DFT results

AgBiSTe (#129), (100) face, film thickness 9.4 Å by DFT (PBEsol) => ionisation energy 5.06 eV
InCrO2 (R-3m), (11-20) surface, 9.0 Å film by MVS => ionisation energy 3.88 eV
Cs2In2As2S, (110)-oriented film, ca. 12 Å thick, in the ordered crystal's own setting by DFT-LDA => ionisation energy 3.31 eV
alpha-ZrI2 (#11), free-standing 2D crystal, 1 ML by DFT-LDA => ionisation energy 4.34 eV